H-saturated diamond(110), reaction H* + H* → H2(g) (recombinative desorption) at two bonded surface atoms (C-H and C-H), slab model with a 1.07 nm² lateral cell by HSE06-D3(BJ)//r2SCAN+rVV10 (remark: not checked against measurements) -> energy of reaction to the separated products 3.68 eV, energy change of reaction up to the adsorbed products 3.59 eV, desorption energy of the gaseous product 0.09 eV
H loss from cyclo[CH₂CH₂CH₂CHCH]* to the surface, giving cyclo[CH₂CH₂CHCHCH]* + H*, on Al/Ru-terminated RuAl(110) by RPBE//rev-vdW-DF2 (remark: not checked against measurements) -> reaction energy E_rxn, non-interacting separate adsorbates -0.13 eV